| compound | symmetry | system | theory | remark | result | observed |
|---|---|---|---|---|---|---|
| titanium niobium aluminum nitride (TiNbAlN) | No. 187 | (11$\bar{2}$0) slab, 6.0 Å film | HSE | - | calculated energy gap 0.0 eV | - |
| intermetallic VNiGa | No. 194 | (11$\bar{2}$0) slab, 8.2 Å film | rMS-RPBEl | - | DOS within ~0.2 eV of E$_F$ 0.753 states/eV per atom | - |
| BaSrZnSeO6 | F-43m | - | HSEsol | - | mean atomic volume 12 Å³ per atom | - |
| Sc$_5$GeS$_5$ | No. 12 | substitutional nitrogen on the sulfur site ($\mathrm{N_{S}}$) (site 2 of 3), 1 in 20 | r²SCAN | - | lattice parameter a 11.74 Å; cell length b 5.232 Å; cell parameter along the c axis 7.402 Å; ⟨d⟩ from the doped site to its 5 NNs 2.303 Å; change in cell volume per atom -1.327 % | - |
| Zr$_6$CI$_{12}$ | No. 148 | substitutional bromine on the iodine site ($\mathrm{Br_{I}}$) (3-fold site), 1 in 24 | r2SCAN+SOC | doubtful: it includes the strain energy of another functional's geometry | energy of substitution -0.6 eV | - |
| ordered Ta$_{0.5}$Nb$_{0.5}$MoC | No. 156 | substitutional tungsten on the tantalum site ($\mathrm{W_{Ta}}$), 1 in 4 | TM | - | DOS within ~0.4 eV of E$_F$ 0.395 states/eV per atom | - |
| intermetallic Ag$_3$Cu$_2$ | No. 129 | - | AM05 | - | DOS within ~0.2 eV of E$_F$ 0.276 states/eV per atom | - |
| Ru2GaB | P21/m | Si substituting for Ga, 1 in 8 | r²SCAN | - | energy of substitution -0.4 eV | - |
| orthorhombic GaCeO3 | #62 | - | GGA-PBEsol | - | ΔE$_f$ -2.6 eV per atom | - |
| wurtz-stannite MgCu$_2$SiSe$_4$ | - | substitutional cadmium on the copper site ($\mathrm{Cd_{Cu}}$), 1 in 8 | r²SCAN | - | lattice parameter a 8.051 Å; cell length b 6.845 Å; cell parameter along the c axis 6.563 Å; ⟨d⟩ from the doped site to its 4 NNs 2.635 Å; change in cell volume per atom 2.909 % | - |
| magnesium vanadium oxide (MgVO$_3$) | No. 63 | (0 1 0) slab, 20.3 Å film | HSE12s | doubtful: it includes the strain energy of another functional's geometry | surface energy σ 0.8 J/m2 | - |
| MgScNb2N4 | P2/m | O substituting for N (next to 2 Mg, 3 Nb and 1 Sc), 1 in 16 | GGA-PBEsol | doubtful: the cells may differ in a second way, such as a distortion that only some of them made, so their differences needn't come from the stated change | energy of substitution -2.4 eV | - |
| nickel silicide (Ni$_3$Si$_4$) | No. 12 | (0 1 0) slab, 5.4 Å film | MS1 | - | DOS within ~0.2 eV of E$_F$ 0.350 states/eV per atom | - |
| Y2ScTi3Pt3 | Amm2 | - | rev-vdW-DF2 | - | DOS within ~0.4 eV of E$_F$ 1.046 states/eV per atom | - |
| Ir2PdSi2 | P4/mbm | (100) surface, 10.5 Å film | HSEsol+SOC | - | WF 5.1 eV | - |
| Ga4NP2As | P3m1 | (11-20) surface, 9.3 Å film | HSE | doubtful: the cells may differ in a second way, such as a distortion that only some of them made, so their differences needn't come from the stated change | EA 3.6 eV | - |
| intermetallic Ba$_2$Mg$_{17}$ | No. 166 | neutral vacant magnesium site ($\mathrm{Va_{Mg}}$) (12-fold site), 38-atom cell, Ba-rich | mBEEF | doubtful: it includes the strain energy of another functional's geometry | formation energy E$_f$ 0.9 eV | - |
| intermetallic Au$_5$Ag$_3$In$_6$Sn$_2$ | No. 25 | neutral vacant tin site ($\mathrm{Va_{Sn}}$) (next to 1 Ag and 6 Au), 32-atom cell, from the pure elements | HSE | doubtful: it includes the strain energy of another functional's geometry | formation energy E$_f$ 1.0 eV | - |
| YCu$_2$Sb$_2$S$_2$O$_4$ | No. 139 | - | r2SCAN+D3(BJ) | - | DOS within ~0.4 eV of E$_F$ 0.286 states/eV per atom | - |
| Li$_2$TeI$_6$ | - | two-dimensional (2D) nanosheet | WC | - | EA 4.3 eV | - |
| Ga | No. 63 | (0 1 0) slab, 8.0 Å film | GGA-PBEsol | - | WF 4.4 eV | Ga (Cmce): work function 4.2 eV (metallic) |
| ordered CdS$_{0.6}$Se$_{0.4}$ | No. 71 | - | LDA | - | DOS within ~0.2 eV of E$_F$ 0.261 states/eV per atom | - |
| stannite Cu$_2$ZnGeSe$_4$ | No. 121 | substitutional cobalt on the copper site ($\mathrm{Co_{Cu}}$), 1 in 8 | GGA-PBEsol | doubtful: the moment doesn't fit the electron count, so bands are partly filled on this k-mesh | calculated gap between the highest occupied and lowest unoccupied levels 0.000 eV | - |
| magnesium manganese phosphide (MgMnP) | No. 129 | - | LDA | - | net magnetic moment μ 0.7 μB/atom | - |
| zinc indium aluminum telluride (ZnInAlTe$_4$) | No. 82 | substitutional lead on the aluminum site ($\mathrm{Pb_{Al}}$), 1 in 5 | DD-r2SCANH | - | calculated gap between the highest occupied and lowest unoccupied levels 0.823 eV; net spin magnetic moment per cell 1 Bohr magnetons; largest single-site spin moment (m$_{max}$) 0.134 Bohr magnetons | - |
| intermetallic Mg$_6$Ir$_2$Ag | No. 164 | - | r²SCAN | - | DOS within ~0.4 eV of E$_F$ 0.370 states/eV per atom | - |
| lithium titanium oxide (LiTi$_3$O$_6$) | No. 146 | - | mBEEF | - | DOS within ~0.4 eV of E$_F$ 0.361 states/eV per atom; spin polarization P close to the Fermi level 48.67 %; largest single-site spin moment (m$_{max}$) 0.417 Bohr magnetons | - |
| samarium oxide (Sm$_2$O$_3$) | No. 164 | (0001) slab, 5.8 Å film | r²SCAN | - | net magnetic moment μ 2.0 μB/atom | - |
| CaAlAsO | No. 186 | - | r²SCAN | doubtful | average electron effective mass 0.32 m0 | - |
| Ru2Si | C2/m | neutral Ru-on-Si antisite, 36-atom cell, Si-rich | PET-OMat-S (machine-learned potential) | - | formation energy E$_f$ 3.1 eV | - |
| tetragonal InTe | - | substitutional iodine on the tellurium site ($\mathrm{I_{Te}}$), 1 in 16 | TM | doubtful: it includes the strain energy of another functional's geometry | energy of substitution 0.3 eV | - |
| intermetallic Ag$_3$Ga$_2$Al$_6$ | No. 166 | substitutional indium on the aluminum site ($\mathrm{In_{Al}}$) (next to 9 Al and 3 Ga), 1 in 24 | r²SCAN | doubtful | DOS within ~0.4 eV of E$_F$ 0.309 states/eV per atom | - |